| crystal | space group | method | computed direct gap Eg,dir [eV] |
|---|---|---|---|
| Cd5Zn2Se3Te4 | R3m | DFT (PBEsol) | 0.170 |